DFT results

Compound	Symmetry	Theory	Effective mass of electrons [m₀]
Ga2MgGeO6	R3, rhombohedral	r2SCAN	0.31
CrAuS2	R-3m, rhombohedral	r2SCAN+rVV10	0.64
Ga4P3SCl	Pca2_1, orthorhombic	r2SCAN+D4	0.85
VMnTl2Cl6	Fm-3m, cubic	r2SCAN+U+rVV10	0.79
ZnLiNaO2	P3m1, trigonal	r2SCAN	0.33
chalcopyrite-type SnZnP2	-	r2SCAN+rVV10	0.12
In3AsSe2Br2	Imm2, orthorhombic	r2SCAN+rVV10	0.22
CaSrSeS3	C2, monoclinic	r2SCAN	0.52
Cr2SeS2	P-1, triclinic	r2SCAN	1.19
CdI2-type GeI2	P-3m1	r2SCAN+rVV10	0.34
Ag4I3Br	Pm-3m	r2SCAN+rVV10	0.29
Bi3O2S2Cl	P4/nmm, tetragonal	r2SCAN+rVV10	0.25
CuBa2LiAs2	P-6m2, hexagonal	r2SCAN	1.47
Fe2KAsSe	Amm2, orthorhombic	r2SCAN	1.36
Zn2SiO4	I-42m	r2SCAN	0.38
PtS	P4_2/m, tetragonal	r2SCAN+D4	0.66
BiAuO2	Cmcm	r2SCAN	0.32
Tl5Se2Cl	P4/ncc	r2SCAN+rVV10	0.40
SnI2	C2/m, monoclinic	r2SCAN+rVV10	0.42
MgIn2Se4	Imma	r2SCAN+rVV10	0.09
chalcopyrite MnSiP2	-	r2SCAN+rVV10	1.17
BiIBr2	C2/m, monoclinic	r2SCAN+D3	0.50
Zr2N2S	P6_3/mmc, hexagonal	r2SCAN	0.44
RhCs2H5	P4/mmm, tetragonal	r2SCAN	0.33
TlNaSe2	I4/mcm, tetragonal	r2SCAN	0.36
TaFeBa2O6	Fm-3m, cubic	r2SCAN	3.19
GaTeI	Pnma, orthorhombic	r2SCAN+D4	0.41
GaInS3	Cmc2_1, orthorhombic	r2SCAN	0.27
K2Tl2V2O7	P-3m1	r2SCAN	1.63
Li2TeO3	C2/c, monoclinic	r2SCAN+rVV10	2.09
Sn3BaS4	R3m, rhombohedral	r2SCAN+rVV10	0.33
Cd2P2Se6	R-3	r2SCAN+rVV10	0.22